Q: What does HSE give for cubic CdLaMgSc (F$\bar{4}$3m, no. 216) ([100] axis strained uniaxially by +2%)?
A: The min. optical phonon freq. at Γ (imag. as negative) is 93.66 1/cm.